Simulation summary

1. ReIr₃ (space group P6₃/mmc): r²SCAN magnetic moment per atom 0.00 μB/atom
2. GeSe2 (space group Fdd2): r2SCAN+rVV10 magnetic moment per atom 0.00 μB/atom
3. In(OH)2F (space group Pmn21): HSE06+D3 magnetic moment per atom 0.00 μB/atom
4. BaYO₂ (space group P6₃/mmc): r2SCAN+rVV10 (remark: the magnetic order is undecided) magnetic moment per atom 0.15 μB/atom
5. Sc₂Ta₄Al₇ (space group R-3m): r²SCAN magnetic moment per atom 0.00 μB/atom
6. Hf₆Ru₂Pd₅Al₁₆ (space group I4/mmm): r²SCAN magnetic moment per atom 0.00 μB/atom
7. Cs₄BeAl₃Ti₃O₁₂(AsO₄) (space group P1): r²SCAN magnetic moment per atom 0.00 μB/atom
8. palmierite-type Ba3Nb2O8 (space group R-3m): r²SCAN magnetic moment per atom 0.00 μB/atom
9. V₅Cr₂Hg₂ (space group I4/mmm): r²SCAN magnetic moment per atom 0.24 μB/atom
10. YInSe₂ (space group R-3m): r²SCAN magnetic moment per atom 0.00 μB/atom
11. schafarzikite-type CoAs₂O₄: r2SCAN+U magnetic moment per atom 0.00 μB/atom
12. Ti₁₅TeO₃₂ (space group Cm): r2SCANh magnetic moment per atom 0.00 μB/atom
13. Mg4CdIn4Ga2O8(PO4)4 (space group C2/m): r2SCAN+rVV10 magnetic moment per atom 0.00 μB/atom
14. Mg₂TaN₃ (space group Fddd): r²SCAN magnetic moment per atom 0.00 μB/atom
15. Pb₄Sb₅AsO₁₈Br₂ (space group P3): HSE06+D3 magnetic moment per atom 0.00 μB/atom
16. Ba₁₂MoZnSn₃P₁₁ (space group P1): r2SCAN+rVV10 magnetic moment per atom 0.00 μB/atom
17. Li₃SbS₄ (space group I-42m): r2SCAN+rVV10 magnetic moment per atom 0.00 μB/atom
18. RbRhTe2 (space group R-3m): r²SCAN magnetic moment per atom 0.00 μB/atom
19. TiWCo₆ (space group Fm-3m): r²SCAN magnetic moment per atom 0.46 μB/atom
20. HfTi₃C₃N (space group R3m): r²SCAN magnetic moment per atom 0.00 μB/atom
21. Y₄Ni₃Si (space group Pmm2): r²SCAN magnetic moment per atom 0.00 μB/atom
22. Lu₄Te₅ (space group P6₃/mmc): r²SCAN magnetic moment per atom 0.00 μB/atom
23. LiHf₃NiPd₂AlSn₂ (space group Imm2): r²SCAN magnetic moment per atom 0.00 μB/atom
24. Hf₁₂Pb₅B₆Bi₄ (space group P-62m): GGA-PBEsol magnetic moment per atom 0.00 μB/atom
25. NbSbO₅ (space group Cc): HSE magnetic moment per atom 0.00 μB/atom
26. Be3Ga2Si6O18 (space group C2): r²SCAN magnetic moment per atom 0.00 μB/atom
27. Sc23SnSe24S24 (space group P-1): r²SCAN magnetic moment per atom 0.00 μB/atom
28. NaLiNi2Ga3 (space group R3m): r²SCAN magnetic moment per atom 0.00 μB/atom
29. Hf₃Os₂AuHg (space group Cmmm): r²SCAN magnetic moment per atom 0.00 μB/atom
30. TaNb₅C₆ (space group P6₃/mcm): r²SCAN magnetic moment per atom 0.00 μB/atom
31. Zn2Be8PoTe9 (space group Cm): r2SCAN+rVV10 magnetic moment per atom 0.00 μB/atom
32. ilmenite-type ZnSiO₃ (space group R-3): HSE magnetic moment per atom 0.00 μB/atom